Simulation summary

HSE predicts that polar orthorhombic (Pca21) Hf0.5Zr0.5O2 with Cr on 6.25% of the cation sites and compensating vacancies on 1.56% of the O sites (stress-free, one quasi-random Hf15Zr15Cr2O63 cell) (remark: not checked against measurements) has an a of 5.251 Å, a lattice parameter b of 5.036 Å and a lattice constant c of 5.059 Å. r2SCAN+rVV10//rev-vdW-DF2 gives the dissociation of SiH3Cl* into SiH3* and Cl* on the Si-terminated TiSi(210) surface (lattice parameters b < c < a) (remark: not checked against measurements) a reaction energy relative to isolated adsorbed species, without coadsorbate interactions of -0.24 eV. optB88-vdW//rev-vdW-DF2 predicts that C2H5(ads) → C2H4(ads) + H(ads) on Si-terminated tetragonal MoSi2(112) (remark: the same calculation in rev-vdW-DF2 missed its lab check) has a barrier height from the adsorbed reactant to the transition state of 1.83 eV. r²SCAN gives polar orthorhombic (Pca21) ZrO2 with Si on 6.25% of the cation sites (clamped to the polar phase's (001) plane at -2% biaxial strain, in its own lowest orientation, one quasi-random Zr30Si2O64 cell) (remark: not checked against measurements) a total energy difference with respect to the Pca2_1 ferroelectric film of -1.6 meV per formula unit.